Calculated properties

When the (100) surface of Mg3Hf2TiN6 in C2/m (13.2 Å film) is calculated with HSE06, the average nearest-neighbor distance is 2.115 Å, the geometric slab thickness excluding atomic radii is 11.05 Å and the minimum distance between any two atoms is 2.006 Å.
When the YGe(100) surface in Pnma (15.8 Å film) is calculated with r2SCAN, the average nearest-neighbor distance is 2.795 Å, the geometric slab thickness excluding atomic radii is 14.34 Å and the minimum distance between any two atoms is 2.648 Å.
When the cobalt monoboride(110) surface in I4$_{1}$/amd (5.2 Å film) is calculated with r2SCAN, the average nearest-neighbor distance is 1.911 Å, the geometric slab thickness excluding atomic radii is 4.020 Å and the minimum distance between any two atoms is 1.787 Å.
When the pyrite palladium dinitride(001) surface in Pa-3 (12.1 Å film) is calculated with PBEsol, the average nearest-neighbor distance is 1.493 Å, the geometric slab thickness excluding atomic radii is 11.91 Å and the minimum distance between any two atoms is 1.217 Å.
We ran r2SCAN on the (010) surface of W2Ga2Al7 in C2/m (12.2 Å film) and found that its average nearest-neighbor distance is 2.606 Å, its geometric slab thickness excluding atomic radii is 11.94 Å and its minimum distance between any two atoms is 2.575 Å.
We ran PBEsol on a (100) film of Ba2PtPd (about 11 Å thick (on the ordered crystal's own axes), with Rh for the outermost Pd) and found that its average nearest-neighbor distance is 2.810 Å, its thickness d from the bottommost to the topmost atom is 9.358 Å and its nearest-neighbour separation between a substitutional atom and the host film is 2.500 Å.
We ran r2SCAN on the W$_{4}$VTa(110) surface in P4/mmm (4.4 Å film) and found that its average nearest-neighbor distance is 2.562 Å, its geometric slab thickness excluding atomic radii is 2.203 Å and its minimum distance between any two atoms is 2.517 Å.
When the Pd$_{2}$Te$_{3}$(11-20) surface in R-3m (6.0 Å film) is calculated with r2SCAN, the average nearest-neighbor distance is 2.641 Å, the geometric slab thickness excluding atomic radii is 5.193 Å and the minimum distance between any two atoms is 2.612 Å.
We ran r2SCAN on the RhCu$_{2}$Se$_{4}$(001) surface in P2/m (17.1 Å film) and found that its average nearest-neighbor distance is 2.359 Å, its geometric slab thickness excluding atomic radii is 14.90 Å and its minimum distance between any two atoms is 2.273 Å.
When the dicobalt triselenide(0001) surface in R-3c (5.2 Å film) is calculated with PBEsol, the average nearest-neighbor distance is 2.260 Å, the geometric slab thickness excluding atomic radii is 2.867 Å and the minimum distance between any two atoms is 2.094 Å.
We ran r2SCAN on the RhLaBa$_{2}$(100) surface in P4/nmm (8.2 Å film) and found that its average nearest-neighbor distance is 3.088 Å, its geometric slab thickness excluding atomic radii is 6.957 Å and its minimum distance between any two atoms is 2.652 Å.
We ran r2SCAN on the CoRhLa$_{6}$(11-20) surface in R-3 (10.1 Å film) and found that its average nearest-neighbor distance is 2.673 Å, its geometric slab thickness excluding atomic radii is 8.709 Å and its minimum distance between any two atoms is 2.193 Å.
We ran PBEsol on a slab model of the (100) surface of ZnRuBaP (about 8 Å thick (on the ordered crystal's own axes), with Ni for the outermost Ru) and found that its average nearest-neighbor distance is 2.532 Å, its thickness d from the bottommost to the topmost atom is 6.207 Å and its nearest-neighbour separation between a substitutional atom and the host film is 2.202 Å.
When a slab model of the (001) surface of Ir$_{2}$ZrSi (about 10 Å thick (on the ordered crystal's own axes), with Ni for the outermost Ir) is calculated with PBEsol, the average nearest-neighbor distance is 2.422 Å, the thickness d from the bottommost to the topmost atom is 9.259 Å and the nearest-neighbour separation between a substitutional atom and the host film is 2.206 Å.
We ran HSE06 on the Hg$_{2}$Cd$_{3}$STe$_{4}$(11-20) surface in R3m (9.0 Å film) and found that its average nearest-neighbor distance is 2.702 Å, its geometric slab thickness excluding atomic radii is 7.542 Å and its minimum distance between any two atoms is 2.502 Å.
We ran HSE06 on the Zn$_{2}$Cd$_{3}$SSe$_{4}$(11-20) surface in R3m (4.1 Å film) and found that its average nearest-neighbor distance is 2.449 Å, its geometric slab thickness excluding atomic radii is 2.737 Å and its minimum distance between any two atoms is 2.380 Å.
We ran r2SCAN on the Y$_{3}$As$_{2}$Bi(10-10) surface in P-3m1 (7.2 Å film) and found that its average nearest-neighbor distance is 2.745 Å, its geometric slab thickness excluding atomic radii is 5.731 Å and its minimum distance between any two atoms is 2.666 Å.
When the (010) surface of LiTaO3 in Cmcm (15.1 Å film) is calculated with PBEsol, the average nearest-neighbor distance is 1.881 Å, the geometric slab thickness excluding atomic radii is 13.56 Å and the minimum distance between any two atoms is 1.784 Å.
When the (10-10) surface of La3Pt2NiIn3 in P-62m (19.7 Å film) is calculated with r2SCAN, the average nearest-neighbor distance is 2.883 Å, the geometric slab thickness excluding atomic radii is 18.37 Å and the minimum distance between any two atoms is 2.679 Å.
When a 2D slab of TaHfSe$_{2}$Te$_{2}$ in P2/m (1 layer) is calculated with r²SCAN+D3(BJ), the average nearest-neighbor distance is 2.684 Å, the thickness d from the bottommost to the topmost atom is 3.679 Å, the unit-cell parameter a is 3.703 Å and the b lattice parameter is 6.458 Å.
We ran r2SCAN on the ordered In$_{0.5}$Sc$_{0.5}$N(010) surface in Pmc2$_{1}$ (18.3 Å film) and found that its average nearest-neighbor distance is 2.097 Å, its geometric slab thickness excluding atomic radii is 16.20 Å and its minimum distance between any two atoms is 2.035 Å.
We ran r2SCAN on the (001) surface of Co5Ga6 in Immm (12.0 Å film) and found that its average nearest-neighbor distance is 2.405 Å, its geometric slab thickness excluding atomic radii is 10.39 Å and its minimum distance between any two atoms is 2.355 Å.
We ran HSE06 on the Nb$_{2}$Ba$_{2}$O$_{7}$(110) surface in C2/m (18.6 Å film) and found that its average nearest-neighbor distance is 1.973 Å, its geometric slab thickness excluding atomic radii is 17.36 Å and its minimum distance between any two atoms is 1.800 Å.
When the Al$_{5}$In(110) surface in P4/mmm (8.3 Å film) is calculated with r2SCAN, the average nearest-neighbor distance is 2.850 Å, the geometric slab thickness excluding atomic radii is 7.412 Å and the minimum distance between any two atoms is 2.793 Å.